Calculated properties

We ran r²SCAN+rVV10 on fluorinated anatase TiO2(101), with 5.2 terminal F and 5.2 bridging F per nm², after adsorbing 5.2 HF per nm² (1.16 nm² cell) (remark: a rebuilt layer, which a real surface needn't reach; from a provisional projection) and found that its mean ICOHP of the intact back bonds to F, O before the modification (lifted surface Ti bonded to 1 F of the added atoms) is -4.02 eV and its mean ICOHP of the intact back bonds to F, O after the modification (lifted surface Ti bonded to 1 F of the added atoms) is -3.58 eV.